Simulation summary

When the recoil ejection of SiCl from the surface of SiO2 in the α-cristobalite phase with 4.9 Cl atoms per nm² on its (101) facet (kick along the outward normal to the group SiCl as a whole, which has 3 Si-O bonds to the surface and whose Si lies 1.88 Å below the highest atom, 1.63 nm² cell at 0 K, one trajectory after a recoil of 39.05 eV) is calculated with r²SCAN molecular dynamics, the perpendicular kinetic energy E⊥ of SiCl at 40.3 fs is 18.38 eV, the perpendicular kinetic energy E⊥ of SiCl at 47.53 fs is 17.34 eV, the perpendicular kinetic energy E⊥ of SiCl at 53.98 fs is 16.80 eV, the perpendicular kinetic energy E⊥ of SiCl at 61.74 fs is 16.44 eV and the perpendicular kinetic energy E⊥ of SiCl at 68.58 fs is 16.29 eV.